Computed values

O vacancy binding two H atoms in amorphous In-Ga-O (In:Ga = 1:2), mean over sites; DFT-r2SCAN (remark: a learned potential made the glass; not checked against measurements; the RPA puts such levels lower in energy); charge-state transition level (2+/0) under the CBM: -0.57 eV; energy of the conduction band minimum relative to the (+2/0) transition level, after any downhill hop at each charge: -0.51 eV
CH$_3$N(CH$_2$)CHC(CH$_2$)O* + O* → CH$_2$N(CH$_2$)CHC(CH$_2$)O* + OH* step on the (111) surface of Cu; harmonic transition-state theory on rev-vdW-DF2 (remark: this method missed its lab check on barriers); log10(k$_f$/s⁻¹) at 200 °C, per site at unit coverages: 8.0; log10(k$_f$/s⁻¹) at 300 °C, per site at unit coverages: 8.8; log10(k$_f$/s⁻¹) at 400 °C, per site at unit coverages: 9.3; base-10 logarithm of the per-site reverse rate constant in s⁻¹ at 300 °C and unit coverages: 9.1
Pca2₁ ZrO$_2$ with 3.12% Ba on cation sites, compensated by vacancies on 1.56% of O sites, (111) film at 0% biaxial strain, one quasi-random Zr31BaO63 cell, uniform polarization reversal with the polar and spacer layers swapping roles; DFT (LDA) (remark: the same calculation in r2SCAN+rVV10 missed its lab check; real films switch at far lower fields); intrinsic coercive field for forward switching, from the steepest slope of the energy path: 9.0 MV/cm; backward-switching intrinsic E$_c$, from the steepest gradient of the energy–polarization path: 6.5 MV/cm
reaction Ru(chd)(CO)2* → Ru(chd)(CO)* + CO* on Ru(10-15), chd: 1,3-cyclohexadiene; r²SCAN+rVV10//rev-vdW-DF2 (remark: this method puts whole depositions too far uphill); reaction energy for separately adsorbed reactants and products: -0.28 eV
adsorbed CH$_3$ on the Si-terminated (011) surface of MnP-type RhSi (axis convention b < a < c); detailed balance with unit sticking on optB88-vdW//rev-vdW-DF2 (remark: the same calculation in rev-vdW-DF2 missed its lab check on binding energies); base-10 logarithm of the desorption rate constant in s⁻¹ at 200 °C: -10.7; base-10 logarithm of the desorption rate constant in s⁻¹ at 300 °C: -6.1; base-10 logarithm of the desorption rate constant in s⁻¹ at 400 °C: -2.9
bare RuAl(110), Cl atom (bonded to Al and 2 Ru of the surface; one of 2 alike) of reacted WCl6 (split into Cl4W (on Al and Ru) and 2 × Cl (on Al and Ru)), coverage 1.00 per nm²; PBEsol ΔSCF on r²SCAN+rVV10 geometries (remark: its lab check passed, but had no case like this; other products may be lower); Cl 2p3/2 binding energy (referenced to the Fermi level, calibrated to one measured line): 198.90 eV
beta-silicon nitride in P6$_3$/m, native silicon interstitial, charge +3, spin 1/2, about Cs symmetry, nucleus: N with 4 Si at 1.77 to 1.93 Å, 1.93 Å from the atom with the most spin, mean of 2 alike; PBEsol on HSE06 geometries; ¹⁴N Fermi contact hyperfine constant: 3.36 MHz; nitrogen-14 anisotropic hyperfine parameter (A∥ − a)/2: 1.30 MHz; e²Qq/h (¹⁴N): 0.70 MHz; Voronoi spin population of the atom: 0.025 electrons
rutile MgF2 in P42/mnm, Ge on Mg's site; DD-RSH-CAM; highest stable charge state: 2 e; q$_{min}$ (lowest stable charge state): -2 e